{"compound": "rock-salt lithium chloride", "space_group": "Fm-3m", "system": "(110) surface plane, 3.6 Å thick film", "method": "DFT-PBE", "surface formation energy [J/m²]": 0.21}
{"compound": "Na4MgTe2Cl2", "space_group": "I4/mmm", "system": "(100) surface, 11.8 Å film", "method": "DFT (LDA)", "remark": "doubtful: it includes the strain energy of another functional's geometry", "surface formation energy [J/m²]": 0.23}
{"compound": "MoFeAl", "space_group": "I4mm", "system": "(100) surface plane, 7.1 Å thick film", "method": "DFT-PBEsol", "remark": "doubtful", "surface formation energy [J/m²]": 3.23}
{"compound": "NaZnP", "space_group": "P4/nmm", "system": "(100) surface, 6.0 Å film", "method": "PBE+D3", "surface formation energy [J/m²]": 0.97}
{"compound": "RbKCl2", "space_group": "R-3m", "system": "(11-20) surface plane, 11.3 Å thick film", "method": "PBE+D3(BJ)", "remark": "doubtful: it includes the strain energy of another functional's geometry", "surface formation energy [J/m²]": 0.35}
{"compound": "SnSiO4", "space_group": "P-42_1m", "system": "(100) surface plane, 4.5 Å thick film", "method": "PBEsol+D3(BJ)", "remark": "doubtful: it includes the strain energy of another functional's geometry", "surface formation energy [J/m²]": 1.01}
{"compound": "LaY", "space_group": "P6_3/mmc", "system": "(10-10) surface plane, 9.6 Å thick film", "method": "DFT-PBE", "surface formation energy [J/m²]": 0.88}
{"compound": "bcc potassium metal", "system": "(001) surface plane, 10.4 Å thick film", "method": "DFT (LDA)", "remark": "doubtful: it includes the strain energy of another functional's geometry", "surface formation energy [J/m²]": 0.15, "experimental value": "K (bcc, Im-3m): mean surface energy 0.149 J/m²"}